DFT results

Formula & System & Method & Remark & Result \\
\hline
pristine Mo(110) & reaction InMe3 → InMe2* + Me* (InMe3 = trimethylindium) at a full inhibitor layer of aniline (bound by aniline → C6H6N* + ½ H2; 2.6 per nm²), less one molecule per cell,, cell footprint 1.54 nm² & r²SCAN+rVV10 & not checked against measurements; other bonds change too & final-state energy with products adsorbed, relative to reactants at infinite separation -3.51 eV \\
SiCl2F2* → SiCl2F* + F* on the Si-terminated CoSi2(111) surface & - & rev-vdW-DF2 & not checked against measurements & energy of reaction with all species adsorbed separately -0.51 eV \\
amorphous Ta2O5 with 4.7 OH per nm² & reaction [C6H5N]H* + Ru(EtCp)2 → [C6H5N]Ru(EtCp)* + EtCpH (Ru(EtCp)2 = bis(ethylcyclopentadienyl)ruthenium) at a full inhibitor layer of aniline (bound by aniline + OH* → C6H6N* + H2O; 3.9 per nm²), 1.27 nm² cell & HSE06-D3(BJ)//r²SCAN+rVV10 & not checked against measurements; one patch of a glass that a learned potential made; the separated products may be too high; the slab has a lower form & overall reaction energy, separated reactants to separated products 2.24 eV \\
bare β-Si3N4(0001) & etch step *NH2 + *NH → *N + NH3(g) (NH3 forming from NH2 and a neighbouring NH; once the site has reacted with 3 HCl), 1.50 nm² cell & r²SCAN+rVV10 & not checked against measurements; the initial surface may have a lower form; the surface is metastable, as it has a lower form & ΔEr for forming the separated products 1.74 eV; ΔEr for forming the adsorbed products, before they desorb -0.38 eV \\
decomposition AlHCl* → AlCl* + H* over Al-terminated γ-TiAl(110) & - & optB88-vdW//rev-vdW-DF2 & this method puts whole depositions too far uphill & energy of reaction with all species adsorbed separately -0.47 eV \\
loss of one H atom from adsorbed CH3NHC to the Ru(0001) surface, leaving CH3NC* and H* & - & rev-vdW-DF2 & not checked against measurements & energy of reaction with all species adsorbed separately 0.15 eV \\
the reaction Ti(N(CH3)2)3(Cp)* → Ti(cyclo[CCHCHCHCH])(N(CH3)2)3* + H* on Si-terminated C49-TiSi2(021) (axes a < c < b) & - & optB88-vdW//rev-vdW-DF2 & this method puts whole depositions too far uphill & energy of reaction with all species adsorbed separately -0.40 eV \\
a-SiBCN containing 8 at.% H (Si28B24N54C8H10 cell) & reaction Si-N + H2 → Si-H + H-N of one molecule with one Si-N bond, mean of representative bonds, n = 3 & rev-vdW-DF2 on r²SCAN+rVV10 geometries & the same calculation in r2SCAN+rVV10 missed its lab check on reaction energies; the glass is a bond-switching model; this glass's gap and easiest reactions may be those of defects; many such bonds gave no path; at some sites the attacked bond doesn't fully break & product-state energy with the free molecule plus empty glass as the zero of energy (negative = more stable) 1.47 eV \\
non-crystalline ZrSiO4 & reaction Zr-O + H2O → Zr-OH + H-O of one molecule with one Zr-O bond, for a single typical 2.23 Å bond, target Zr 7-fold coordinated by O, leaving O 4-fold by Zr at 97°, 109° and 140° to the bond & PBE0-D3(BJ) on r²SCAN+rVV10 geometries & the same calculation in r2SCAN+rVV10 missed its lab check on reaction energies; a learned potential made the glass; other bonds change too; the search is unsure in glasses with a metal; the attacked bond doesn't fully break & product-state energy with the free molecule plus empty glass as the zero of energy (negative = more stable) 0.85 eV \\
amorphous Si2N2O & reaction Si-O + H2 → Si-H + H-O of one molecule with one Si-O bond, at one 1.63 Å bond picked for a low transition state, with the attacked Si bonded to 3 O and 1 N, and the leaving O to 2 Si at an angle of 120° to the bond & r²SCAN on r²SCAN+rVV10 geometries & the same calculation in r2SCAN+rVV10 missed its lab check on reaction energies; a learned potential made the glass; the attacked bond doesn't fully break & product-state energy with the free molecule plus empty glass as the zero of energy (negative = more stable) 0.51 eV \\
amorphous MoO3 slab with a surface OH density of 4.1 per nm², modeling the native oxide on molybdenum & reaction O-H* + MoCl5 → O-MoCl4* + HCl at a full inhibitor layer of ethanol (bound by EtOH + OH* → C2H5O* + H2O; 3.4 per nm²), cell footprint 1.46 nm² & HSE06-D3(BJ)//r²SCAN+rVV10 & not checked against measurements; one patch of a glass that a learned potential made & overall reaction energy, separated reactants to separated products -0.07 eV \\
non-crystalline Al2O3 with 7.2 surface OH groups per square nanometer & reaction SiMe2(nBu)(NMe2) → SiMe2(nBu)* + NMe2* (SiMe2(nBu)(NMe2) = butyl(dimethylamino)dimethylsilane), cell footprint 2.22 nm² & ωB97M-V//r²SCAN+rVV10 & not checked against measurements; one patch of a glass that a learned potential made; the slab has a lower form & final-state energy with products adsorbed, relative to reactants at infinite separation -0.10 eV \\
non-crystalline SiO2 with 4.1 surface OH per nm² & reaction O-H* + O-Zr(NEtMe)3* → (O)2Zr(NEtMe)2* + HNEtMe (later ligand exchange; following O-H* + Zr(NEtMe)4 → O-Zr(NEtMe)3* + HNEtMe; the grafted Zr is bonded to one O of the surface), cell cross-section 1.45 nm² parallel to the surface & ωB97M-V//r²SCAN+rVV10 & not checked against measurements; may be largely strain; one patch of a glass that a learned potential made & ΔE to the non-interacting products (reaction energy) -0.07 eV; reaction energy, final state = products on the surface before desorption -0.85 eV; energy cost of desorbing the gaseous product from the surface 0.78 eV \\
elementary step CCHCHCHCHCO* + * → CHCHCHCHC* + CO* on Rh(111) & - & rev-vdW-DF2 & not checked against measurements & energy of reaction with all species adsorbed separately -0.70 eV \\
otherwise passivated Si(001)-(2×1):H surface & reaction Ga(C2H5)2* → GaH(C2H5)* + C2H4(g) (β-hydride elimination; the group's β H atom goes to the Ga atom that bore the alkyl) at the two atoms of one dimer (Si-Ga(C2H5)2 and Si-H), calculated in a cell of 2.36 square nanometers & HSE06-D3(BJ)//r²SCAN+rVV10 with a ωB97M-V cluster correction & not checked against measurements & E(separated products) − E(initial state) 1.41 eV \\
loss of one F atom from adsorbed SiH2F to the Ir(111) surface, leaving SiH2* and F* & - & optB88-vdW//rev-vdW-DF2 & not checked against measurements & energy of reaction with all species adsorbed separately 0.97 eV \\